| Formula | Symmetry | Case | Functional | Density of states within about 0.2 eV of the Fermi level [states/eV per atom] |
|---|---|---|---|---|
| BaIn2Ga2 intermetallic | I4/mmm, No. 139 | (100) slab, t_film = 9.5 Å | GGA-PBEsol | 0.548 |